Computed values

Compound	Symmetry	Theory	Mean atomic volume [Å3/atom]
In4GaSb5	R-3m	r2SCAN	27.3